With MACE-MPA-0 (machine-learned potential), we obtain for the (100) surface plane of Ga2PtZr2 in P4/mbm (6.5 Å film) an E_surf of 1.65 J/m2.
With r2SCAN+SOC, we obtain for the (100) surface plane of Ru2LaGeN in Cmcm (3.9 Å film) (remark: doubtful: it includes the strain energy of another functional's geometry) an E_surf of 1.56 J/m2.
Calculations on the (001) surface plane of CuP2 in P21/c (13.7 Å film) with MACE-MPA-0 (machine-learned potential) yield an E_surf of 0.89 J/m2.
With DFT-LDA, we obtain for the (110) surface plane of ordered ZrIn0.5Al0.5 in P4/mmm (8.6 Å film) (remark: doubtful: it includes the strain energy of another functional's geometry) an E_surf of 1.64 J/m2.
Calculations on the (11-20) surface plane of InHf6N in R-3 (4.2 Å film) with DFT (r2SCAN) yield an E_surf of 2.04 J/m2.
Calculations on the (110) surface plane of SnNiCoZr in F-43m (4.4 Å film) with DFT-LDA (remark: doubtful: it includes the strain energy of another functional's geometry) yield an E_surf of 1.74 J/m2.
With HISS, we obtain for the (101) surface of PdNiSn4 in P4/mmm (3.7 Å film) (remark: doubtful: it includes the strain energy of another functional's geometry) an E_surf of 0.69 J/m2.
With HSEsol, we obtain for the (10-10) surface plane of InNi2Mg in P63/mmc (7.4 Å film) (remark: doubtful: it includes the strain energy of another functional's geometry) an E_surf of 1.79 J/m2.
Calculations on the (100) surface plane of GeSiC in I-4m2 (10.0 Å film) with DFT (r2SCAN) yield an E_surf of 1.31 J/m2.
Calculations on the (110) surface plane of ZnPd2Sc3 in P4/mmm (7.0 Å film) with DFT-LDA (remark: doubtful: it includes the strain energy of another functional's geometry) yield an E_surf of 1.64 J/m2.
Calculations on the (100) surface of CuFeSb in P4/nmm (5.8 Å film) with DFT (PBEsol) yield an E_surf of 1.33 J/m2.
Calculations on the (010) surface plane of MoTa5 in Cmmm (20.8 Å film) with hybrid DFT (HSE06) (remark: doubtful: it includes the strain energy of another functional's geometry) yield an E_surf of 2.77 J/m2.
With SevenNet-0 (machine-learned potential), we obtain for the (101) surface of AgAl4 in I4/mmm (8.5 Å film) an E_surf of 0.63 J/m2.
Calculations on the (001) surface plane of Al5Ru6P in Immm (6.3 Å film) with hybrid DFT (HSE06) (remark: doubtful: it includes the strain energy of another functional's geometry) yield an E_surf of 2.52 J/m2.
Calculations on the (11-20) surface plane of Au2Sr2PAs in P-6m2 (11.0 Å film) with DFT (r2SCAN) yield an E_surf of 0.84 J/m2.
Calculations on the (100) surface plane of Sb5Se5S2 in C2/m (13.1 Å film) with HSEsol (remark: doubtful: it includes the strain energy of another functional's geometry) yield an E_surf of 0.18 J/m2.
Calculations on the (010) surface plane of Al3NiRh2Zr2Hf in Amm2 (6.1 Å film) with DFT (PBEsol) yield an E_surf of 2.21 J/m2.
With rMS-RPBEl, we obtain for the (110) surface plane of BiInPt2Ti2 in I-42d (4.4 Å film) (remark: doubtful: it includes the strain energy of another functional's geometry) an E_surf of 1.34 J/m2.
With hybrid DFT (HSE06), we obtain for the (10-10) surface plane of NiCo5 in P-62m (11.1 Å film) (remark: doubtful: it includes the strain energy of another functional's geometry) an E_surf of 1.04 J/m2.
Calculations on the (110) surface plane of AlFe2W in P4/mmm (16.1 Å film) with BLYP (remark: doubtful: it includes the strain energy of another functional's geometry) yield an E_surf of 1.72 J/m2.
Calculations on the (100) surface plane of Mo8W in I4/mmm (9.4 Å film) with HISS (remark: doubtful: it includes the strain energy of another functional's geometry) yield an E_surf of 3.98 J/m2.
With hybrid DFT (HSE06), we obtain for the (11-20) surface of SrMgCu2Ga2 in P-3m1 (4.3 Å film) (remark: doubtful: it includes the strain energy of another functional's geometry) an E_surf of 0.90 J/m2.
Calculations on the (100) surface plane of Zn2Rh5Ti in I4/mmm (3.9 Å film) with DFT (PBEsol) yield an E_surf of 2.42 J/m2.
Calculations on the (001) surface plane of IrLaO4 in P21/c (11.1 Å film) with DFT (PBEsol) yield an E_surf of 0.92 J/m2.
Calculations on the (010) surface plane of NiFeB2 in P21/m (4.5 Å film) with DFT (PBEsol) yield an E_surf of 3.23 J/m2.
With hybrid DFT (HSE06), we obtain for the (110) surface plane of Zn2Ca3Ge4 in C2/m (11.7 Å film) (remark: doubtful: it includes the strain energy of another functional's geometry) an E_surf of 0.75 J/m2.
Calculations on the (11-20) surface plane of La5As4Bi in R-3m (8.7 Å film) with DFT (r2SCAN) yield an E_surf of 1.08 J/m2.
With r2SCAN+rVV10, we obtain for the (110) surface plane of Ni2Ta3 in I4/mmm (4.5 Å film) an E_surf of 2.78 J/m2.
Calculations on the (10-10) surface plane of GaNiRh2Sc4 in R-3m (5.2 Å film) with PET-OMat-S (machine-learned potential) yield an E_surf of 1.36 J/m2.
With vdW-DF, we obtain for the (311) surface of L12 MnNi3 in Pm-3m (4.2 Å film) (remark: doubtful: it includes the strain energy of another functional's geometry) an E_surf of 2.48 J/m2.
Calculations on the (110) surface of TaRu2In in P4/mmm (4.5 Å film) with PET-MAD-S 1.6 (machine-learned potential) yield an E_surf of 2.19 J/m2.
Calculations on the (10-10) surface plane of TiZrGe in P-62m (18.3 Å film) with DFT (r2SCAN) yield an E_surf of 2.30 J/m2.